MPB, on r²SCAN with the gap of HSE06 run on rhombohedral TiSn(BO3)2 in R-3, #148 finished: shortest wavelength at which a waveguide's dispersion is anomalous = 829 nm
MPB, on r²SCAN with the gap of HSE06 run on hexagonal SrLa4Si3O13 in P63, #173 finished: shortest wavelength at which a waveguide's dispersion is anomalous = 569 nm